DFT results

At the r²SCAN+rVV10 level, amorphous As30Ge11Si11Te48 (remark: a learned potential made the glass) shows an ε_∞ of 12.6 and a static dielectric constant κ of 17.6.

At the r²SCAN+rVV10 level, aluminum silicon oxynitride glass (Si/(Al+Si) = 0.11, N/(N+O) = 0.5) (remark: a learned potential made the glass) shows an ε_∞ of 3.54 and a static dielectric constant κ of 9.32.

At the r²SCAN+rVV10 level, silicon lanthanum zirconium oxynitride glass (La/(Si+La+Zr) = 0.39, Zr/(Si+La+Zr) = 0.11, N/(N+O) = 0.2) (remark: a learned potential made the glass) shows an ε_∞ of 3.74 and a static dielectric constant κ of 16.8.

According to r²SCAN+rVV10, aluminum silicon lanthanum oxynitride glass (Si/(Al+Si+La) = 0.3, La/(Al+Si+La) = 0.15, N/(N+O) = 0.26) (remark: a learned potential made the glass) has an ε_∞ of 3.32 and a static dielectric constant κ of 10.9.

According to r²SCAN+rVV10, Sn0.71Hf0.29O2 glass (remark: a learned potential made the glass) has an ε_∞ of 4.24 and a static dielectric constant κ of 16.3.

At the r²SCAN+rVV10 level, Si-N-H glass (35 at.% N and 25 at.% H, balance Si, mass density 2.564 g cm⁻³) (remark: a learned potential made the glass) shows an ε_∞ of 5.03 and a static dielectric constant κ of 8.56.

At the r²SCAN+rVV10 level, hafnium scandium oxynitride glass (Sc/(Hf+Sc) = 0.15, N/(N+O) = 0.5) (remark: a learned potential made the glass) shows an ε_∞ of 6.07 and a static dielectric constant κ of 25.5.

At the r²SCAN+rVV10 level, Al0.63Y0.37O1.5 glass (remark: a learned potential made the glass) shows an ε_∞ of 3.24 and a static dielectric constant κ of 12.8.

According to r²SCAN+rVV10, Hf0.78W0.22O2.22 glass (remark: a learned potential made the glass) has an ε_∞ of 4.19 and a static dielectric constant κ of 16.1.

According to r²SCAN+rVV10, In0.13Ge0.25Se0.62 glass (remark: a learned potential made the glass) has an ε_∞ of 7.56 and a static dielectric constant κ of 15.5.

According to r²SCAN+rVV10, Ge0.35As0.3S0.35 glass (remark: a learned potential made the glass) has an ε_∞ of 10.5 and a static dielectric constant κ of 14.7.

According to r²SCAN+rVV10, Hf0.43Ta0.3Lu0.27O2.02 glass (remark: a learned potential made the glass) has an ε_∞ of 4.28 and a static dielectric constant κ of 20.4.

At the r²SCAN+rVV10 level, Sn0.8Si0.12Zn0.08O1.92 glass (remark: a learned potential made the glass) shows an ε_∞ of 4.05 and a static dielectric constant κ of 14.9.

According to r²SCAN+rVV10, amorphous Si77B23 oxynitride with 50% N (remark: a learned potential made the glass) has an ε_∞ of 3.07 and a static dielectric constant κ of 6.06.

At the r²SCAN+rVV10 level, As–S glass (40 at.% As and 60 at.% S) (remark: a learned potential made the glass) shows an ε_∞ of 6.19 and a static dielectric constant κ of 9.40.

At the r²SCAN+rVV10 level, Zr0.63Al0.22Si0.08Hf0.07O1.89 glass (remark: a learned potential made the glass) shows an ε_∞ of 4.12 and a static dielectric constant κ of 19.0.

At the r²SCAN+rVV10 level, Ge0.16As0.11Se0.73 glass (remark: a learned potential made the glass) shows an ε_∞ of 6.92 and a static dielectric constant κ of 9.21.

According to r²SCAN+rVV10, aluminum silicon boron oxynitride glass (Si/(Al+Si+B) = 0.33, B/(Al+Si+B) = 0.18, N/(N+O) = 0.39) (remark: a learned potential made the glass) has an ε_∞ of 3.14 and a static dielectric constant κ of 7.85.

At the r²SCAN+rVV10 level, Ge0.28Se0.62S0.1 glass (remark: a learned potential made the glass) shows an ε_∞ of 5.80 and a static dielectric constant κ of 7.68.

At the r²SCAN+rVV10 level, hafnium aluminum zirconium oxynitride glass (Al/(Hf+Al+Zr) = 0.29, Zr/(Hf+Al+Zr) = 0.22, N/(N+O) = 0.45) (remark: a learned potential made the glass) shows an ε_∞ of 5.38 and a static dielectric constant κ of 22.4.

At the r²SCAN+rVV10 level, amorphous Ge46S40Te14 (remark: a learned potential made the glass) shows an ε_∞ of 11.2 and a static dielectric constant κ of 22.5.

According to r²SCAN+rVV10, amorphous Al55Si45 oxynitride with 29% N (remark: a learned potential made the glass) has an ε_∞ of 3.04 and a static dielectric constant κ of 7.28.

According to r²SCAN+rVV10, Hf0.55Zr0.26Ti0.19O2 glass (remark: a learned potential made the glass) has an ε_∞ of 4.69 and a static dielectric constant κ of 22.2.

According to r²SCAN+rVV10, In0.3Zn0.29Sn0.27Ge0.14O1.56 glass (remark: a learned potential made the glass) has an ε_∞ of 4.14 and a static dielectric constant κ of 14.5.

According to r²SCAN+rVV10, amorphous Ga51Ge29W20 oxide (remark: a learned potential made the glass; the cells have voids) has an ε_∞ of 3.18 and a static dielectric constant κ of 9.85.

At the r²SCAN+rVV10 level, In0.57Ga0.33Al0.1O1.5 glass (remark: a learned potential made the glass) shows an ε_∞ of 4.03 and a static dielectric constant κ of 13.8.

At the r²SCAN+rVV10 level, Lu0.37Hf0.34Ti0.29O1.81 glass (remark: a learned potential made the glass) shows an ε_∞ of 4.31 and a static dielectric constant κ of 18.2.

At the r²SCAN+rVV10 level, amorphous Ti66La34 oxide (remark: a learned potential made the glass) shows an ε_∞ of 4.86 and a static dielectric constant κ of 27.2.

At the r²SCAN+rVV10 level, silicon calcium oxynitride glass (Ca/(Si+Ca) = 0.49, N/(N+O) = 0.39) (remark: a learned potential made the glass) shows an ε_∞ of 3.34 and a static dielectric constant κ of 11.7.

According to r²SCAN+rVV10, hafnium scandium aluminum oxynitride glass (Sc/(Hf+Sc+Al) = 0.28, Al/(Hf+Sc+Al) = 0.08, N/(N+O) = 0.22) (remark: a learned potential made the glass) has an ε_∞ of 4.84 and a static dielectric constant κ of 21.2.

At the r²SCAN+rVV10 level, Ti0.44Hf0.32Y0.24O1.88 glass (remark: a learned potential made the glass) shows an ε_∞ of 4.67 and a static dielectric constant κ of 22.2.

At the r²SCAN+rVV10 level, amorphous Sn74In15Zn11 oxide (remark: a learned potential made the glass) shows an ε_∞ of 4.34 and a static dielectric constant κ of 15.6.